First-principles data

Sr₀.₅Pb₀.₅SnO₃/SrHfO₃ interface, strained to Sr₀.₅Pb₀.₅SnO₃ (001); a dielectric-dependent hybrid+SOC (remark: this method failed a lab check: barrier for electrons); conduction band lineup (SrHfO₃ measured from Sr₀.₅Pb₀.₅SnO₃): 2.23 eV
InAlSb (In fraction 0.0625)/AlGaSb (Al fraction 0.375) interface, strained to In₀.₀₆₂₅Al₀.₉₃₇₅Sb (001); HSE06+SOC; conduction band lineup (Al₀.₃₇₅Ga₀.₆₂₅Sb measured from In₀.₀₆₂₅Al₀.₉₃₇₅Sb): -0.300 eV; valence band lineup (In₀.₀₆₂₅Al₀.₉₃₇₅Sb measured from Al₀.₃₇₅Ga₀.₆₂₅Sb): -0.295 eV; calculated Eg(In₀.₀₆₂₅Al₀.₉₃₇₅Sb): 1.52 eV; calculated Eg(Al₀.₃₇₅Ga₀.₆₂₅Sb): 0.922 eV
β-In0.25Ga1.75O3/β-Al0.25Ga1.75O3 on β-In0.25Ga1.75O3(010); a dielectric-dependent hybrid+SOC; conduction band lineup (β-Al₀.₂₅Ga₁.₇₅O₃ measured from β-In₀.₂₅Ga₁.₇₅O₃): 0.403 eV; calculated Eg(β-In₀.₂₅Ga₁.₇₅O₃): 4.75 eV; calculated Eg(β-Al₀.₂₅Ga₁.₇₅O₃): 5.05 eV
InAs0.5625Sb0.4375/GaSb on InAs(110); HSE06+SOC; conduction band lineup (GaSb measured from InAs₀.₅₆₂₅Sb₀.₄₃₇₅): 0.647 eV; valence band lineup (InAs₀.₅₆₂₅Sb₀.₄₃₇₅ measured from GaSb): -0.114 eV; calculated Eg(InAs₀.₅₆₂₅Sb₀.₄₃₇₅): 0.0858 eV; calculated Eg(GaSb): 0.619 eV
Al0.875Ga0.125P0.8125Sb0.1875/AlAs0.0625P0.9375 on AlAs0.4375P0.5625(001); HSE06+SOC; conduction band lineup (AlAs₀.₀₆₂₅P₀.₉₃₇₅ measured from Al₀.₈₇₅Ga₀.₁₂₅P₀.₈₁₂₅Sb₀.₁₈₇₅): -0.152 eV; valence band lineup (Al₀.₈₇₅Ga₀.₁₂₅P₀.₈₁₂₅Sb₀.₁₈₇₅ measured from AlAs₀.₀₆₂₅P₀.₉₃₇₅): 0.589 eV; calculated Eg(Al₀.₈₇₅Ga₀.₁₂₅P₀.₈₁₂₅Sb₀.₁₈₇₅): 1.62 eV; calculated Eg(AlAs₀.₀₆₂₅P₀.₉₃₇₅): 2.06 eV
ZnCdSe (Zn fraction 0.0625)/CdMgSe (Cd fraction 0.5) interface, strained to Zn₀.₁₂₅Cd₀.₈₇₅Se (001); HSE06+SOC; conduction band lineup (Cd₀.₅Mg₀.₅Se measured from Zn₀.₀₆₂₅Cd₀.₉₃₇₅Se): 0.543 eV; valence band lineup (Zn₀.₀₆₂₅Cd₀.₉₃₇₅Se measured from Cd₀.₅Mg₀.₅Se): 0.385 eV; calculated Eg(Zn₀.₀₆₂₅Cd₀.₉₃₇₅Se): 1.41 eV; calculated Eg(Cd₀.₅Mg₀.₅Se): 2.34 eV
Al₀.₁₂₅Ga₀.₈₇₅As₀.₃₇₅P₀.₆₂₅/GaP interface, strained to Al₀.₁₈₇₅Ga₀.₈₁₂₅P (001); HSE06+SOC; conduction band lineup (GaP measured from Al₀.₁₂₅Ga₀.₈₇₅As₀.₃₇₅P₀.₆₂₅): 0.0563 eV; valence band lineup (Al₀.₁₂₅Ga₀.₈₇₅As₀.₃₇₅P₀.₆₂₅ measured from GaP): 0.237 eV; calculated Eg(Al₀.₁₂₅Ga₀.₈₇₅As₀.₃₇₅P₀.₆₂₅): 1.91 eV; calculated Eg(GaP): 2.21 eV
InGaP (In fraction 0.125)/Al₀.₈₁₂₅Ga₀.₁₈₇₅As₀.₁₂₅P₀.₈₇₅ interface, strained to GaP (001); HSE06+SOC; conduction band lineup (Al₀.₈₁₂₅Ga₀.₁₈₇₅As₀.₁₂₅P₀.₈₇₅ measured from In₀.₁₂₅Ga₀.₈₇₅P): -0.442 eV; valence band lineup (In₀.₁₂₅Ga₀.₈₇₅P measured from Al₀.₈₁₂₅Ga₀.₁₈₇₅As₀.₁₂₅P₀.₈₇₅): 0.423 eV; calculated Eg(In₀.₁₂₅Ga₀.₈₇₅P): 2.11 eV; calculated Eg(Al₀.₈₁₂₅Ga₀.₁₈₇₅As₀.₁₂₅P₀.₈₇₅): 2.09 eV